gas-phase ion-pair formation e⁻ + Ru(acac)2 → Ru(acac)⁺ + acac⁻ + e⁻, acac: acetylacetonato by PBE0-D3(BJ)//ωB97X-D3(BJ) (remark: not checked against measurements) -> thermodynamic threshold (T = 0 K) 8.25 eV